Simulation summary

[ωB97X-D3(BJ)] gaseous Cr(CO)4(CNMe)⁺, quartet, cation of: tetracarbonyl(methyl isocyanide)chromium (remark: a ground state's spin is unsure): Hirshfeld charge on the Cr atom = 0.32 e, Hirshfeld charge on each carbonyl ligand = 0.10 e, Hirshfeld charge on the methyl isocyanide ligand = 0.30 e, Hirshfeld spin population on the Cr atom = 2.60, Hirshfeld spin population on each carbonyl ligand = 0.07, Hirshfeld spin population on the methyl isocyanide ligand = 0.11